DFT results

Task: estimate the HSE06 result for Sc2TiIn [P4/mmm] (in the Sc2ZrIn lattice).
Answer: bulk modulus 58 GPa

Q: What does SevenNet-0 (machine-learned potential) give for ZnPtF6 [P-31c]?
A: The bulk modulus is 40 GPa.

Task: estimate the PBEsol result for Mg2Y3Sn [P-3m1] (in the Mg2Y3Al lattice).
Answer: bulk modulus 60 GPa

Q: What does PET-OMAD-S (machine-learned potential) give for SrPbTe2 [P4/mmm] (in the CaPbTe2 lattice)?
A: The bulk modulus is 53 GPa.